Simulation summary

Ta_Ga at the 180° (21-30) domain wall in wurtzite GaN (an IDB* with a kink every 2½ cells, whose step moves those kinks, charge +2, one defect per 87 Å² of wall) was studied in r2SCAN+rVV10 (remark: not checked against measurements; uncorrected for its images' field, which can attract the wall), where its defect binding energy at the domain wall, where positive values favor binding equals 0.203 eV and its abs(ΔE) between the two domains equals 0.000 eV.
Within a mean-field microkinetic model on r2SCAN+rVV10//rev-vdW-DF2 (worse than guessing on published processes), thermal ALD of iridium on Ir(111) with Ir(CH2CHCH2)3 as the precursor, followed by HI and then H2 (doses: 10 Pa for 2 s then 100 Pa for 10 s then 100 Pa for 10 s, with 5 s purges) (remark: this model missed its lab check; the precursor already loosens a ligand as it lands; the model has no sink for the precursor's carbon, so any that stays limits growth; self-limited growth) is found to have a net Ir GPC at 100 °C of 0.85 atoms/nm², a net Ir GPC at 200 °C of 1.7 atoms/nm² and a net Ir GPC at 300 °C of 2.4 atoms/nm².
A Hf atom (in C4H14HfN3; bonded to 3 N, and to 2 O of the surface) of the adsorbed product of the step O-Hf(C5H5)(NMe2)2* + NH3 → O-Hf(NH2)(NMe2)2* + CpH (earlier: HfCp(NMe2)3 binds at O-H and loses NMe2 as HNMe2) on low-cristobalite SiO2 (101) facet terminated by single silanols at 4.9/nm² (coverage 0.61 per nm²) was studied in r2SCAN ΔSCF on r2SCAN+rVV10 geometries (remark: its lab check passed, but had no case like this; its calibration, in a metal, may not carry over; the product may have lower forms; less sure for a transition metal in a compound), where its Hf 4f7/2 BE (vs. E_vac of the adsorbate-free surface, one-point calibration to experiment) equals 21.08 eV.
A gain peak (mostly the Ge-H stretch of GeH bonded to three Ge; the higher in wavenumber of 2 such) in the infrared difference spectrum (after less before, reacting groups only, field normal to the surface, 20 cm-1 line width) of the step H2S(g) → SH* + H* (at two bonded surface atoms (bare Ge and bare Ge)) on otherwise H-covered Ge(110) (1.4 nm² cell) was studied in r2SCAN+rVV10 (remark: not checked against measurements; this method's intensities are noisy on Si and Ge, and weak ones by twofold or more; the product may have lower forms), where its IR intensity gain per cell, expressed as a single line of equal peak height equals 11 km/mol.
Within r2SCAN, Pca2₁ ZrO2 (stress-free, uniform polarization reversal with oxygen crossing the cation planes, through Pbcm) (remark: the same calculation in r2SCAN+rVV10 missed its lab check; real films switch at far lower fields) is found to have an intrinsic coercive field from the maximum slope of the switching path, forward of 14.5 MV/cm and a backward intrinsic coercive field (maximum-slope estimate from the switching path) of 14.5 MV/cm.
Within r2SCAN + dilute-defect thermodynamics, a native Al interstitial in Au-Al compound AuAl2 (Fm-3m, #225) (in an open site, not as a dumbbell, lowest such form found) (remark: not checked against measurements) is found to have an effective formation energy at 300 °C in the stoichiometric crystal of 1.49 eV, an apparent defect formation energy at 300 °C, 0.2 at.% excess Al of 1.02 eV and an apparent defect formation energy at 300 °C, 0.2 at.% excess Au of 1.96 eV.
the aqueous equilibrium [Ga(H2O)6]³⁺ + C2H3O2⁻ ⇌ [Ga(C2H3O2)(H2O)5]²⁺ + H2O (ligand, in any protonation state: acetate) was studied in LC-ωPBE-D3(BJ)/SMD//B3LYP-D4 with no outer waters (remark: the same calculation in ωB97M-V/SMD missed its lab check; the method's mean absolute error on like measurements is 8.8 log units), where its log10 of the stability constant at 25 °C equals 14.4.
Within transition-state theory with Eckart tunneling on PBE0-D3(BJ)//ωB97X-D3(BJ), the gas-phase oxidative addition Ru(C2H5)Cp(CO) + HI → RuH(C2H5)CpI(CO) (remark: the same calculation in ωB97M-V missed its lab check on rates; may be far slower at low pressure) is found to have a log10 k at 100 °C (high-pressure limit, k in cm³ molecule⁻¹ s⁻¹) of -15.3, a log10 k at 200 °C (high-pressure limit, k in cm³ molecule⁻¹ s⁻¹) of -14.8, a log10 k at 300 °C (high-pressure limit, k in cm³ molecule⁻¹ s⁻¹) of -14.5 and a log10 k at 400 °C (high-pressure limit, k in cm³ molecule⁻¹ s⁻¹) of -14.2.